PBEsol gives Ag2HgSnS2Se2 (Fmm2) (-2.4% biaxial strain in the (001) plane) an average volume per atom of 25.2 Å^3/atom. PBEsol gives TiNi2Ge (P6_3/mmc) an average volume per atom of 12.8 Å^3/atom.